{"compound": "KCuO₂", "space_group": "Pmmm", "system": "(021) surface plane", "method": "r2SCAN+U", "surface formation energy [J/m²]": 0.35}
{"compound": "BeP₂", "space_group": "P4₂/ncm", "method": "HSE06", "calculated band gap [eV]": 0.22}
{"compound": "YScO₂S", "space_group": "P3m1", "method": "r2SCAN", "magnetization M [μB per atom]": 0.00}
{"compound": "MgZnTeSe", "space_group": "R3m", "method": "r2SCAN+rVV10", "atomic volume [Å³ per atom]": 27.3}
{"compound": "WRhPd", "space_group": "Imm2", "method": "r2SCAN", "logarithmic average phonon frequency ω_log in r2SCAN [meV]": 16.0, "London magnetic penetration depth of the defect-free crystal from r2SCAN [nm]": 37, "r2SCAN superconducting coherence length in the clean limit [nm]": 932, "Fermi-surface variation of the superconducting energy gap Δ calculated with r2SCAN [%]": 119, "r2SCAN product λ⟨ω²⟩ of EPC constant and mean square phonon frequency [meV²]": 140}
{"compound": "Mg3Ni2Mn3O8", "space_group": "R-3m", "method": "r2SCAN+U", "formation energy [eV/atom]": -2.17}
{"compound": "Sc₂Zn₂O", "space_group": "Fd3̄m", "system": "(110) surface plane", "method": "r2SCAN+rVV10", "remark": "perhaps lowered by a distortion", "surface formation energy [J/m²]": 0.90}
{"compound": "Pd4H3", "space_group": "Cmmm", "system": "(001) surface", "method": "r2SCAN", "surface formation energy [J/m²]": 1.07}
{"compound": "Hg₃ZnS₄", "space_group": "P4̄3m", "method": "r2SCAN+rVV10", "calculated density [g/cm3]": 6.92, "formation energy with respect to competing phases [meV/atom]": 42, "cohesive energy E_c [eV/atom]": 2.41}
{"compound": "Ti3FeRu2P3", "space_group": "Amm2", "method": "r2SCAN+rVV10", "calculated density [g/cm3]": 6.91, "cohesive energy E_c [eV/atom]": 5.92, "N(E_F) [per eV per atom]": 0.598}
{"compound": "Cu₂Pd₃O₈", "space_group": "C2/m", "method": "Meep, on r2SCAN+U with the gap of HSE06", "polarization extinction ratio (PER) of the wire grid at 248 nm [dB]": 41.0, "wire-grid transmission for the passed polarisation at 248 nm [%]": 41}
{"compound": "rock-salt YbTe", "method": "HSE06 with spin-orbit coupling where it matters, at 300 K", "hole density-of-states effective mass (HSE06) [m₀]": 1.70}
{"compound": "GeSe₂", "space_group": "I4₁/a", "method": "the Bethe-Salpeter equation (on r2SCAN's bands)", "S_1 exciton binding energy (BSE) [eV]": 0.323, "energy offset ΔE of the lowest optically bright exciton from the lowest singlet state [meV]": 273, "splitting between the lowest singlet and the first non-dark singlet [meV]": 81, "exciton singlet–triplet splitting [meV]": 155.6}
{"compound": "InAl₂Sb₃", "space_group": "Imm2", "system": "(100) surface plane", "method": "r2SCAN+rVV10", "ionization potential (IP) [eV]": 5.01}
{"compound": "Ga₂Al₃B₃O₁₂", "space_group": "P2₁/c", "method": "r2SCAN", "atomic volume [Å³ per atom]": 8.5}
{"compound": "ZnAs₂", "space_group": "P2₁/c", "system": "temperature: 900, bands: hse06, carriers: electrons, doping: 19", "method": "phonons at Γ and the response to a field (r2SCAN)", "relative permittivity ε_r (static, AMSET input)": 12.8, "effective phonon energy for polar optical scattering [meV]": 22}